HSE12s run on Mg3HgS3Se in Amm2 finished: computed bandgap energy = 2.6 eV
HSEsol run on TiNiCu4Al2 in Pmmm finished: computed bandgap energy = 0.0 eV
revPBE0 run on Tl2Ga2S3Te in Pm finished: computed bandgap energy = 1.4 eV
MS1 run on Zr2PdSi2 in Immm, +1% uniaxial strain along [010] finished: computed bandgap energy = 0.0 eV